First-principles data

Calculations on HfZrAuAg [P4mm] with optB86b-vdW yield an electronic DOS in a window of about ±0.2 eV centered on the Fermi energy of 0.528 states/eV per atom and a mean carrier speed at the Fermi energy of 4.808 10⁵ m/s.
Calculations on Hf2GeN4 [I-42d] (+1.2% uniaxial strain along [001]) with HSE06 yield a calculated band gap Eg of 2.77 eV.